Simulation summary

Calculations on the (001) surface of Rb2MoO2S2 (C2/c) (12.7 Å film) with HSE06 yield a surface energy of 0.12 J/m2.

With HSE06, we obtain for the (001) Cu$_2$Co surface (P2/m, No. 10) (6.2 Å thick film) (remark: doubtful: it includes the strain energy of another functional's geometry) a surface energy of 1.53 J/m2.

Calculations on the (010) surface of IrPtGe2 (P21/m) (7.4 Å film) with r2SCAN+SOC (remark: doubtful: it includes the strain energy of another functional's geometry) yield a surface energy of 1.61 J/m2.

Calculations on the (001) ScBa$_2$O$_4$ surface (I4/mmm, No. 139) (13.2 Å thick film) with OFR2 (remark: doubtful: it includes the strain energy of another functional's geometry) yield a surface energy of 0.56 J/m2.

Calculations on the (110) SnAu surface (P4/mmm, No. 123) (19.5 Å thick film) with PET-OMat-S (machine-learned potential) yield a surface energy of 0.39 J/m2.

With HSEsol, we obtain for the (100) surface of Ti2Pt2In (P4/mbm) (3.7 Å film) (remark: doubtful: it includes the strain energy of another functional's geometry) a surface energy of 2.05 J/m2.

With PBEsol, we obtain for the (010) surface of TlInF3 (C2/m) (4.4 Å film) a surface energy of 0.23 J/m2.

Calculations on the (110) RhVSb surface (F$\bar{4}$3m, No. 216) (8.5 Å thick film) with r2SCAN yield a surface energy of 1.20 J/m2.

Calculations on the (100) In$_3$Ti$_4$Hf$_2$ surface (C2/m, No. 12) (20.7 Å thick film) with HSE06 (remark: doubtful: it includes the strain energy of another functional's geometry) yield a surface energy of 1.74 J/m2.

With PBEsol, we obtain for the (0001) Al$_2$Nb$_2$Ti$_3$ surface (R$\bar{3}$m, No. 166) (13.3 Å thick film) a surface energy of 2.65 J/m2.

Calculations on the (100) ordered Ba$_{0.5}$Ca$_{0.5}$ surface (P4/nmm, No. 129) (9.3 Å thick film) with HSE12s (remark: doubtful: it includes the strain energy of another functional's geometry) yield a surface energy of 0.38 J/m2.

With HISS, we obtain for the (11-20) surface of TiSe (P-6m2) (6.7 Å film) (remark: doubtful: it includes the strain energy of another functional's geometry) a surface energy of 1.09 J/m2.

With r2SCAN, we obtain for a Nb2WTiO8(010) slab (Cmmm, No. 65) (10.3 Å film) a surface energy of 1.13 J/m2.

With HSE06, we obtain for the (100) surface of Ta4MoC4 (I4/m) (13.8 Å film) (remark: doubtful: it includes the strain energy of another functional's geometry) a surface energy of 2.84 J/m2.

With r2SCAN, we obtain for the (110) surface of Mg3Au2In (P4/mmm) (9.4 Å film) a surface energy of 0.78 J/m2.

Calculations on the (100) Ga$_3$NP$_2$ surface (I$\bar{4}$m2, No. 119) (3.6 Å thick film) with PBEsol+D3 (remark: doubtful: it includes the strain energy of another functional's geometry) yield a surface energy of 0.90 J/m2.

With PBEsol, we obtain for the (010) ZnCuBa$_2$ surface (Amm2, No. 38) (14.0 Å thick film) a surface energy of 0.53 J/m2.

Calculations on the (110) surface of Ti5WCo4 (P4/mmm) (8.5 Å film) with PET-OMat-S (machine-learned potential) yield a surface energy of 1.90 J/m2.

Calculations on the (11-20) surface of Be2HgZnTe4 (P3m1) (10.4 Å film) with r2SCAN yield a surface energy of 0.14 J/m2.

With PBEsol, we obtain for the (110) Sr$_2$OTe surface (Cmcm, No. 63) (4.1 Å thick film) a surface energy of 0.55 J/m2.

Calculations on the (010) HgBa$_2$O$_2$Br$_2$ surface (C2/m, No. 12) (6.4 Å thick film) with HSE06 yield a surface energy of 0.44 J/m2.

Calculations on the (010) Sr$_3$SiCl$_2$ surface (Immm, No. 71) (13.2 Å thick film) with HISS (remark: doubtful: it includes the strain energy of another functional's geometry) yield a surface energy of 0.18 J/m2.

Calculations on the (010) Hg$_2$MgSeTe$_2$ surface (Cm, No. 8) (4.5 Å thick film) with PET-MAD-S 1.6 (machine-learned potential) yield a surface energy of 0.22 J/m2.

Calculations on the (11$\bar{2}$0) O3-TiNaS$_2$ surface (R$\bar{3}$m, No. 166) (13.9 Å thick film) with PBEsol yield a surface energy of 0.64 J/m2.